Simulation summary

Within transition-state theory on optB88-vdW//r2SCAN+rVV10 (no better than guessing on published processes), the initial uptake of tricarbonyl(trimethylenemethane)ruthenium after the inhibitor trimethylamine (100 Pa; a layer with a one-molecule gap in each cell wherever it stays) on bare Ru(0001) vs. methylated a-SiO$_{2}$ as a SiOCH model (2.8 nm⁻² Si-CH$_{3}$, 1.4 nm⁻² OH) (precursor pressure at the surface 10 Pa) (remark: r2SCAN+rVV10 missed its lab check on sticking probabilities; first steps on ideal surfaces, not a film's selectivity; one patch of a glass that a learned potential made; the limits are for a further step that takes 1 s or no time; the slab may have a lower form; this approach missed its lab check on selectivity; uptake on Ru(0001) is rough; uptake on SiOCH may be too low) is found to have a minimum log10 ratio of the uptake rate on Ru(0001) to that on SiOCH at 250 °C of 7.3, a minimum log10 ratio of the uptake rate on Ru(0001) to that on SiOCH at 350 °C of 6.3, an upper limit of log10(R_Ru(0001)/R_SiOCH) for uptake at 250 °C of 8.9 and an upper limit of log10(R_Ru(0001)/R_SiOCH) for uptake at 350 °C of 9.9.